Calculated properties

| Crystal | Space group | Method | Remark | Formation energy per atom [eV atom⁻¹] |
|---|---|---|---|---|
| hexagonal CoCu | No. 187 | PW91 | doubtful: it includes the strain energy of another functional's geometry | 0.17 |